First-principles data

Formula	Case	Theory	Wiberg bond index of the Ga–N bond to the leaving group	IAO atomic charge at the Ga centre [e]	Intrinsic atomic orbital (IAO) charge of the departing nitrogen [e]
the transition state in the aqueous cleavage of the Ga-N bond of Ga(OH)2(H2O)-NH2 (a cluster model of GaN) by acid hydrolysis with H3O⁺	3 further explicit waters, etchant at 1 mol/L, hydrolysis; at this point: Ga-N breaks and H transfer	ωB97M-V/SMD//B3LYP-D4	0.13	1.40	-0.83
transition state in the aqueous cleavage of the Ga-N bond of Ga(OH)2(H2O)-NHGa(OH)2(H2O) (a cluster model of GaN) by acid hydrolysis with H3O⁺	3 further explicit waters, etchant at 1 mol/L, hydrolysis; at this point: Ga-N breaks	ωB97M-V/SMD//B3LYP-D4	0.09	1.38	-0.99